Computed values

Compound & System & Method & Remark & Result \\
\hline
Ge-substituted GaAs (F-43m, 3.7% Ge occupancy on the Ga site, 8.1×10²⁰ cm⁻³) & periodic neutral impurities, r2SCAN lattice of the undoped host, spin-orbit coupling neglected & r²SCAN & not checked against measurements; its carriers are neither clearly free nor bound & energy of the conduction valley at L relative to the band edge (undoped host) 0.410 eV \\
an isolated pair of neutral Be and B atoms & lowest electronic state found, relative to the separate atoms & scalar-relativistic r2SCAN & not checked against measurements & interaction energy (0.6 Å apart) 46.83 eV; interaction energy (0.7 Å apart) 31.67 eV; interaction energy (0.8 Å apart) 22.15 eV; interaction energy (0.9 Å apart) 15.37 eV; interaction energy (1 Å apart) 10.35 eV; interaction energy (1.1 Å apart) 6.307 eV \\
gaseous butylamine (BuNH2) & C atom (bonded to 2 H and 2 C; C-C 1.52 to 1.53 Å), molecule in vacuo & RPBE ΔSCF on r2SCAN+rVV10 geometries & - & core-level C 1s binding energy (from the vacuum level, calibrated to one measured line) 290.35 eV; core-level C 1s binding-energy shift (relative to C bonded to 4 H in gaseous CH4) -0.49 eV \\
fluorine-doped R3m InGaZnO₄ with a dopant concentration of 3.1×10²¹ cm⁻³ (6.25% of the oxygen sites) & crystal with Ga and Zn in separate layers, periodic array of neutral dopants, site beside 1 Ga and 3 Zn, at the undoped r2SCAN lattice, site symmetry 3m, no spin-orbit coupling & LAK on r2SCAN geometries & not checked against measurements; another form is close in energy, and other methods may prefer it & Fermi level above the conduction band edge (undoped host with as many electrons in jellium) 1.961 eV \\
hydrogen-terminated silicon (111) with one Si-H bond per top-layer atom & etch step (*Si)GeF3 + H2O(g) → *SiH + GeF3(OH)(g) (H2O breaking the last Ge-Si back bond), simulation box with 1.15 nm² in-plane area & HSE06-D3(BJ)//r2SCAN+rVV10 with a CCSD(T) cluster correction & r2SCAN+rVV10 missed its lab check on barriers & activation barrier (from the adsorbed state) 2.56 eV; transition-state energy (relative to the separated reactants) 2.34 eV; reverse barrier (from the adsorbed products) 2.14 eV; overall barrier (largest rise from any state to a later one, desorption included) 2.56 eV \\
zinc-blende Ge₀.₅Si₀.₅ & point defect Zr_Ge, ordered configuration, 1×10²⁰ cm⁻³ neutral defects, Zr displaced from the lattice site on relaxation & PBEsol (partly with r2SCAN force constants) + T-matrix and Boltzmann transport & the same calculation in r2SCAN missed its lab check; from a small supercell, whose images affect the defect strongly; the real, disordered material conducts heat much less well & lattice thermal conductivity at 200 K 53.6 W/(m K); lattice thermal conductivity at 400 K 31.3 W/(m K); lattice thermal conductivity at 600 K 23.3 W/(m K) \\
isolated system of one neutral ruthenium atom and one neutral iodine atom & lowest-energy state found, classical scattering from the repulsive branch, as a function of c.m. collision energy & scalar-relativistic r2SCAN & not checked against measurements & momentum-transfer cross section (at 100 eV) 5.44 Å²; momentum-transfer cross section (at 300 eV) 3.53 Å²; momentum-transfer cross section (at 1000 eV) 1.96 Å²; momentum-transfer cross section (at 3000 eV) 1.07 Å² \\
p(2×1)-O/Mo(110) (0.5 ML, threefold hollow) & S atom (in F3S; bonded to 3 F, and to O of the surface) of reacted SF6 (split into F3S (on O) and 3 × F (on Mo)), at a coverage of 0.89/nm² & RPBE ΔSCF on r2SCAN+rVV10 geometries & its lab check passed, but had no case like this; other products may be lower & core-level S 2p3/2 binding energy (from the Fermi level, calibrated to one measured line) 167.93 eV \\
amorphous In-Zn oxide (In:Zn = 1:3) & O atom (bonded to 1 In and 3 Zn; 3.72 Å from the defect) at interstitial H (charge +1; as a hydroxyl; nearest metals Zn at 2.4 Å, Zn at 2.4 Å, Zn at 2.4 Å, In at 2.5 Å and In at 2.7 Å) & HSE06 on r2SCAN geometries & such values missed their lab check; a learned potential made the glass & quadrupole coupling C_Q of ¹⁷O 2.16 MHz \\
otherwise clean GaAs(111)A-2×2 & reaction C2H5* → H* + C2H4(g) (β-hydride elimination; the group's β H atom goes to a surface Ga atom that is two bonds from its site) at two bonded surface atoms (Ga-C2H5 and bare As), slab model with a 1.66 nm² lateral cell & transition-state theory on r2SCAN+rVV10 & not checked against measurements & log10 of the rate constant of crossing the barrier in s⁻¹ (400 °C) 0.8; log10 of the rate constant of crossing the barrier in s⁻¹ (550 °C) 3.0; log10 of the rate constant of crossing the barrier in s⁻¹ (700 °C) 4.6 \\
Si4O5N2 on Si(001) & Si atom (bonded to 4 Si at 2.34 to 2.37 Å; 2.6 Å from the defect's centre; 7.5 Å into the Si from the interface) at interstitial H (charge -1; 7.9 Å into the Si from the interface) in a stack & PBEsol ΔSCF on HSE06 geometries & atoms' shifts narrowly missed their lab check; one small model of the interface; the frozen core made Si's shifts 12% too large in test molecules & core-level Si 2p binding-energy shift (relative to the mean line inside the Si without the defect) -0.48 eV; initial-state part of the Si 2p shift (relative to the mean line inside the Si without the defect) -0.44 eV; final-state (screening) part of the Si 2p shift (relative to the mean line inside the Si without the defect) -0.04 eV \\
monolayer MoSe2 & etch step Cl2(g) → Cl (held as an anion, near the surface but with no covalent bond to it) + Cl (on 1 Se) (Cl2 breaking its Cl-Cl bond), periodic surface cell, 1.51 nm² in area & r2SCAN+rVV10 & - & zero-point correction to the activation barrier (from the adsorbed state) -0.01 eV; zero-point correction to the transition-state energy (relative to the separated reactants) 0.00 eV; zero-point correction to the adsorption energy before reaction 0.01 eV; zero-point correction to the reaction energy (from the separated reactants to the product) 0.00 eV \\